DFT results

Q: What does r²SCAN+rVV10 shifted to the HSE06 gap give for C12H10O4S2 (space group P-1)?
A: The computed absorption onset relative to the band gap is 0.04 eV, the optical absorption edge at 10 μm⁻¹ (direct transitions only) is 2.86 eV, the optical absorption coefficient for vertical transitions at a wavelength of 589 nm is 0.00 per μm and the ideal solar cell efficiency for a 0.5 μm thick absorber with direct absorption only is 6.1 %.

Q: What does r2SCAN meta-GGA give for Hf2MoAl (space group P4/mmm, No. 123)?
A: The real part of the dielectric function at 633 nm is 10 and the imaginary relative permittivity (2nk) at 633 nm is 19.

Task: estimate the r2SCAN meta-GGA result for SrPd3Ag2 (space group P6/mmm, No. 191).
Answer: stiffness matrix element C11 148 GPa, stiffness matrix element C12 66.8 GPa, stiffness matrix element C13 68.6 GPa, stiffness matrix element C33 205 GPa and stiffness matrix element C44 39.9 GPa

Q: What does r2SCAN meta-GGA give for La2Ir4CuP3 (space group P-4m2, No. 115)?
A: The orbital-resolved DOS at EF for La 5d (eV⁻¹ per La atom) is 0.34, the orbital-resolved DOS at EF for La 4f (eV⁻¹ per La atom) is 0.067, the orbital-resolved DOS at EF for Ir 5d (eV⁻¹ per Ir atom) is 0.31, the orbital-resolved DOS at EF for Cu 3d (eV⁻¹ per Cu atom) is 0.14 and the orbital-resolved DOS at EF for P 3p (eV⁻¹ per P atom) is 0.17.

Q: What does r²SCAN+rVV10 give for C28H20CoN8O12 (space group C2)?
A: The me* (DOS) is 9.7 mₑ, the effective density of states for electrons at T = 300 K is 7.6e+20 cm⁻³, the spacing of the two lowest conduction bands in the spin channel of the CBM is 0.00 eV, the exchange splitting between the conduction band minima of the two spin channels is 0.01 eV, the valence band DOS mass is 13 mₑ and the effective valence band density of states (300 K) is 1.2e+21 cm⁻³.

Q: What does r2SCAN meta-GGA give for ScPd2In4 (space group P4/mmm)?
A: The heat of formation is -0.58 eV/atom.

Task: estimate the r2SCAN meta-GGA result for YBiMoO6 (space group P-31c, No. 163).
Answer: heat of formation -2.34 eV/atom

Task: estimate the r2SCAN meta-GGA result for Sr2ZnAl3 (space group Cm, No. 8).
Answer: real part of the dielectric function at 633 nm 5.9 and imaginary relative permittivity (2nk) at 633 nm 29

Task: estimate the r2SCAN meta-GGA result for Ca2CuIn3 (space group Cm, No. 8) (remark: metallic, and in good metals electrons carry most of the heat).
Answer: K/G 1.73, longitudinal speed of sound 4.01 km s⁻¹, transverse speed of sound 2.29 km s⁻¹, mean sound speed 2.55 km s⁻¹, characteristic Debye temperature Θ 260 K and minimal lattice thermal conductivity (k_min) 0.56 W/m-K

Task: estimate the r²SCAN+rVV10 result for Y3AlSe2 (space group Immm).
Answer: real part of the dielectric function at 633 nm 0.93 and imaginary relative permittivity (2nk) at 633 nm 11

Q: What does r2SCAN meta-GGA give for monocalcium phosphate (CaH4P2O8) (space group P-1, No. 2)?
A: The K/G is 1.57, the longitudinal speed of sound is 4.42 km s⁻¹, the transverse speed of sound is 2.59 km s⁻¹, the mean sound speed is 2.88 km s⁻¹, the characteristic Debye temperature Θ is 387 K and the minimal lattice thermal conductivity (k_min) is 1.1 W/m-K.

Task: estimate the HSE06 hybrid DFT result for K3NaCe3S8 (space group R-3m, No. 166).
Answer: computed minimum vertical gap between the valence and conduction bands 2.01 eV, computed band gap including spin-orbit coupling 1.84 eV and computed lowest direct bandgap including spin-orbit interaction 1.89 eV

Q: What does r2SCAN meta-GGA give for La2PtZn (space group P2_1/m, No. 11)?
A: The Bader volume averaged over La sites is 24.7 Å^3, the Bader volume averaged over Pt sites is 31.7 Å^3 and the Bader volume averaged over Zn sites is 24.3 Å^3.

Task: estimate the HSE06 hybrid DFT result for TlCuBr5 (space group C2/c).
Answer: computed bandgap 1.42 eV

Task: estimate the r2SCAN meta-GGA result for Sc3BC3 (space group Cmcm, No. 63).
Answer: real part of the dielectric function at 633 nm 5.8 and imaginary relative permittivity (2nk) at 633 nm 10

Q: What does r²SCAN shifted to the HSE06 gap give for scheelite-type NaTmMo2O8 (space group I-4, No. 82)?
A: The refractive index n (λ → ∞) is 2.11, the high-frequency dielectric constant is 4.46, the n at 589 nm is 2.17, the static electronic birefringence is 0.077, the birefringence (λ = 589 nm) is 0.084 and the V-number is 27.